First-principles data

With MACE-MPA-0 (machine-learned potential), we obtain for ScNi4Zn intermetallic (F-43m) (remark: without LO-TO splitting) a highest Γ-point phonon frequency of 316 cm⁻¹.